DFT results

r2SCAN meta-GGA gives Pt6InAs [P4/mmm] an interband ε2 at 0.5 eV of 34, an interband ε2 at 0.75 eV of 29, an interband ε2 at 1 eV of 25, an interband ε2 at 1.25 eV of 31, an interband ε2 at 1.5 eV of 49 and an interband ε2 at 2 eV of 32.
r2SCAN meta-GGA predicts that Sr2NiPdAl4 [Amm2] has a volume-normalized absorption cross section of a small nanosphere in water (400–700 nm) of 24 μm²/μm³ and a volume-normalized absorption cross section of a small nanosphere in water (700–1350 nm) of 7.2 μm²/μm³.